First-principles data

Formula  Space group  System  Method  Remark  Result
alpha-quartz silicon dioxide  -  H_i–Al_Si, charge +1, spin 1/2, about C1 symmetry, nucleus: O with 2 Si at 1.60 to 1.63 Å, 2.54 Å from the atom with the most spin  PBEsol on HSE06 geometries  HSE06, which gave the structure, may spread the hole too far  a_iso(¹⁷O) -6.66 MHz; ¹⁷O dipolar hyperfine coupling T (A∥ = a_iso + 2T) -15.0 MHz; quadrupolar coupling constant χ of oxygen-17 -4.33 MHz; Voronoi atomic spin population ρ 0.092 electrons
HfO2  Pca21  Si on Hf's site, charge -1, spin 1/2, about C1 symmetry, nucleus: O with 3 Hf at 2.08 to 2.14 Å, 2.6 Å from the atom with the most spin  DD-PBE0 on HSE06 geometries  the electron may be partly the host's own  a_iso(¹⁷O) -49.0 MHz; ¹⁷O dipolar hyperfine coupling T (A∥ = a_iso + 2T) -5.10 MHz; quadrupolar coupling constant χ of oxygen-17 -1.22 MHz; Voronoi atomic spin population ρ 0.051 electrons
θ-aluminum oxide  -  V_O–V_Al, charge +2, spin 3/2, on the Al site with 4 O at a mean 1.77 Å and the O site with 3 Al at a mean 1.83 Å, about Cs symmetry, nucleus: O with 2 Al at 1.90 to 1.91 Å, with the most spin  HSE  the ground state is unsure  a_iso(¹⁷O) -15.5 MHz; ¹⁷O dipolar hyperfine coupling T (A∥ = a_iso + 2T) -44.4 MHz; quadrupolar coupling constant χ of oxygen-17 -15.7 MHz; EFG asymmetry (Vxx − Vyy)/Vzz 0.21; Voronoi atomic spin population ρ 0.919 electrons; PAW-sphere s spin population of the atom 0.013 electrons